r2SCAN+D3(BJ) gives a neutral Hf vacancy in 1T-HfTe2 (supercell of 27 atoms) an average outward movement of the atoms coordinating the defect site of 0.005 Å and a maximum change in position of a host atom of 0.054 Å.
SevenNet-0 (machine-learned potential) predicts that the (110) surface of NaGaO2 (space group I-42d) (3.7 Å film) has a surface energy per unit area of 0.65 J m-2.
PET-OMat-S (machine-learned potential) predicts that Ta2Ge (space group I4/mcm) has a ΔHf of -0.27 eV/atom.
r2SCAN+rVV10 gives In substituting for Zn in LaZnNiGe2 (space group I-4m2) (1 in 5) a substitution energy of 0.79 eV.
DFT-r2SCAN gives a neutral Sr vacancy (site 2 of 2) in ordered Sr0.75Ca0.25F2 (space group I4/mmm) (48-site supercell, all Δμ = 0 relative to the elemental phases) a ΔEf of 15.10 eV.
HSE06@PBE gives PbMgSSe(11-20) (space group P-6m2) (7.9 Å thick layer) an IP of 5.65 eV.
DFT-r2SCAN gives a neutral Sn-on-Rh antisite (site 1 of 3) in SnGa3Rh4Sr2 (space group P-4m2) (supercell of 30 atoms) an average outward movement of the atoms coordinating the defect site of 0.201 Å and a maximum change in position of a host atom of 0.224 Å.
WC predicts that PdTeI (space group P42/mmc) has a computed band-gap energy of 0.00 eV.
HSEsol predicts that Cd replacing Au in ZnAuY2 (space group P4/mmm) (substitution level 1/8) has an electronic DOS in a window of about ±0.4 eV centered on the Fermi energy of 0.517 states/eV per atom.
PBEsol+DMFT gives a neutral Sr vacancy in MnSr2Te2F2 (space group P-4m2) (supercell of 28 atoms) a largest persistent d-electron local moment in the paramagnet of 4.729 Bohr magnetons and a largest instantaneous d-electron local moment of 4.762 Bohr magnetons.
DFT-HSE06 gives a 2D sheet of In2ZnS4 a computed gap between the highest occupied and lowest unoccupied levels of 0.317 eV.
DFT-r2SCAN predicts that a (10-10)-cut slab of Bi2PdCa6 (roughly 7 angstroms thick, using the ordered phase's crystallographic axes) has an electronic DOS in a window of about ±0.2 eV centered on the Fermi energy of 0.500 states/eV per atom.
DFT-HSE06 gives La4SrSe5(110) (space group I4/mmm) (9.1 Å thick layer) an electronic DOS in a window of about ±0.2 eV centered on the Fermi energy of 0.376 states/eV per atom.
DFT-PBEsol gives NiSr2O3Cl (space group P4/nmm) a ΔHf of -2.13 eV/atom.
PBEsol+DMFT gives KNaRu2O6 (space group C2/c) (remark: not the ground state) a largest persistent d-electron local moment in the paramagnet of 0.710 Bohr magnetons and a largest instantaneous d-electron local moment of 1.570 Bohr magnetons.
PET-OMat-S (machine-learned potential) predicts that Al8GaInN10 (space group P4/m) has a vt (polycrystal) of 5.849 km s⁻¹ and a θD from elastic constants of 922.1 K.
r2SCAN+SOC predicts that Ga2B3N3As2 (space group Cm) (remark: doubtful: it includes the strain energy of another functional's geometry) has a ΔHf of -0.10 eV/atom.
DFT-HSE06 gives a (100)-cut slab of GaCo3 (thickness ≈ 7 Å, Sn substituted for the outermost Ga) (remark: doubtful) a work function φ of 4.25 eV.
DFT-r2SCAN predicts that scheelite-type RbO4I(001) (12.9 Å thick layer) has an E_vac − E_CBM of 4.70 eV.
MGGAC gives a neutral Co-on-Cu antisite (next to 5 Al, 5 Co and 4 Cu) in Al3Cu2Co2 (space group I4mm) (supercell of 35 atoms) an electronic DOS in a window of about ±0.4 eV centered on the Fermi energy of 0.407 states/eV per atom, a spin polarization around the Fermi energy of -24.25 %, a total spin magnetic moment of the cell of 10.25 Bohr magnetons and a highest spin magnetic moment among all atomic sites of 1.687 Bohr magnetons.
vdW-DF-C09 predicts that In3Ir(110) (space group Pnma) (5.5 Å thick layer) (remark: doubtful: it includes the strain energy of another functional's geometry) has a surface energy per unit area of 1.18 J m-2.
DFT-r2SCAN gives the (11-20) surface of PtNiAl3 (space group P3m1) (4.1 Å film) a work function φ of 4.73 eV.
WC predicts that Ga replacing Ge in Rh3Y2Ge (space group R-3m) (substitution level 1/4) (remark: doubtful: it includes the strain energy of another functional's geometry) has a substitution energy of 0.22 eV.
DFT-PBEsol predicts that WBa2O3F4 (space group Cc) (remark: doubtful) has an electron band mass of 1.86 m_e.